Simulation summary

| Formula | Symmetry | Method | Density of states within about 0.2 eV of the Fermi energy [states/eV per atom] |
|---|---|---|---|
| ZrNbV2N4 | Pmm2 | LDA | 0.488 |